DFT results

With r²SCAN, we obtain for 4H-SiC (P63mc) at a substitutional N doping level of 3.8×10²⁰/cm³ (0.781% of Si lattice sites) (periodic supercell, dopant charge state q = 0, k site next to 4 C, undoped r2SCAN cell parameters, site point group Cs, SOC not included) (remark: not checked against measurements; another form is close in energy, and other methods may prefer it) a theoretical mean energy of the second-lowest minority-spin impurity band in the gap (above the valence band edge) of 2.10 eV, a theoretical bottom of the second-lowest minority-spin impurity band in the gap (above the valence band edge) of 1.89 eV, a theoretical top of the second-lowest minority-spin impurity band in the gap (above the valence band edge) of 2.21 eV, a filling of the second-lowest minority-spin impurity band in the gap of 0.0 %, a share on N of the second-lowest minority-spin impurity band in the gap of 26 % and a share on N's neighbors of the second-lowest minority-spin impurity band in the gap of 31 %.
With LAK on r2SCAN geometries, we obtain for 4H-SiC (P63mc) doped with thallium to 1.3×10²¹ cm⁻³ (2.78% of the carbon sites) (ordered array of neutral impurities on hexagonal (h) sites, 4 nearest-neighbor Si, pure host's r2SCAN lattice, local symmetry 3m, spin-orbit coupling neglected) (remark: not checked against measurements; another form is close in energy, and other methods may prefer it) a theoretical mean energy of the second-lowest minority-spin impurity band in the gap (above the valence band edge) of 1.89 eV, a theoretical bottom of the second-lowest minority-spin impurity band in the gap (above the valence band edge) of 1.51 eV, a theoretical top of the second-lowest minority-spin impurity band in the gap (above the valence band edge) of 2.64 eV, a filling of the second-lowest minority-spin impurity band in the gap of 81 %, a share on Tl of the second-lowest minority-spin impurity band in the gap of 33 % and a share on Tl's neighbors of the second-lowest minority-spin impurity band in the gap of 28 %.
With LAK on r2SCAN geometries, we obtain for SiC (polytype 3C, space group F-43m, dopant Mg, Si-site dopant occupancy 6.25%, concentration 3.0×10²¹ cm⁻³) (periodic dopants in charge state q = 0, undoped lattice parameters from r2SCAN, w/o SOC) (remark: not checked against measurements; its carriers are neither clearly free nor bound; the valence band edge is ill-defined) a theoretical mean energy of the second-lowest minority-spin impurity band in the gap (above the valence band edge) of 0.51 eV, a theoretical bottom of the second-lowest minority-spin impurity band in the gap (above the valence band edge) of 0.35 eV, a theoretical top of the second-lowest minority-spin impurity band in the gap (above the valence band edge) of 0.72 eV, a filling of the second-lowest minority-spin impurity band in the gap of 5 %, a share on Mg of the second-lowest minority-spin impurity band in the gap of 5 % and a share on Mg's neighbors of the second-lowest minority-spin impurity band in the gap of 47 %.
With HSE06 on r2SCAN geometries, we obtain for cubic BN (F-43m) with Cd on 1.56% of the B sites (1.3×10²¹ cm⁻³) (periodic array of neutral dopants, at the undoped r2SCAN lattice, no spin-orbit coupling) (remark: not checked against measurements; the valence band edge is ill-defined) a theoretical mean energy of the second-lowest minority-spin impurity band in the gap (above the valence band edge) of 1.00 eV, a theoretical bottom of the second-lowest minority-spin impurity band in the gap (above the valence band edge) of 0.88 eV, a theoretical top of the second-lowest minority-spin impurity band in the gap (above the valence band edge) of 1.09 eV, a filling of the second-lowest minority-spin impurity band in the gap of 56 %, a share on Cd of the second-lowest minority-spin impurity band in the gap of 20 % and a share on Cd's neighbors of the second-lowest minority-spin impurity band in the gap of 43 %.